{"compound": "NiW3B4", "space_group": "Cm", "system": "+1.8% shear strain between [100] and [010]", "method": "r²SCAN", "remark": "without LO-TO splitting", "highest phonon wavenumber at q = 0 (without LO–TO splitting) [1/cm]": 763}
{"compound": "GaCuI4", "space_group": "I-4", "method": "r²SCAN", "remark": "without LO-TO splitting", "highest phonon wavenumber at q = 0 (without LO–TO splitting) [1/cm]": 211}
{"compound": "Au4Si", "space_group": "I-42m", "method": "HSE06", "average DOS within approximately ±0.2 eV of the Fermi level [states/eV per atom]": 0.085}
{"compound": "Ga2InB2N5", "space_group": "R3m", "system": "at 1.5 GPa", "method": "HISS", "calculated bandgap [eV]": 3.04}
{"compound": "Al4CN2O", "space_group": "I-42m", "system": "at 3 GPa", "method": "r²SCAN", "frequency of the lowest Γ-point optical mode (negative values denote imaginary frequencies) [1/cm]": 319.4, "mean κ_lat (T = 300 K) [W/(m K)]": 106.8, "300 K lattice thermal conductivity (LTC) transverse to the c axis [W/(m K)]": 107.8, "c-axis κ_lat at room temperature [W/(m K)]": 104.8, "orientation-averaged phonon thermal conductivity at room temperature for isotopically pure material [W/(m K)]": 107.0}
{"compound": "double perovskite BiInCs2Cl6", "method": "SCAN+rVV10", "mean atomic volume [Å³/atom]": 35.0}
{"compound": "AgSnP", "space_group": "R3m", "method": "SOGGA", "electron effective mass m* [mₑ]": 0.19}
{"compound": "Bi2OS2", "space_group": "P4/nmm", "system": "+6.75% shear strain between [001] and [100]", "method": "PET-OMat-S+D3(BJ) (machine-learned potential)", "remark": "without LO-TO splitting", "highest phonon wavenumber at q = 0 (without LO–TO splitting) [1/cm]": 471}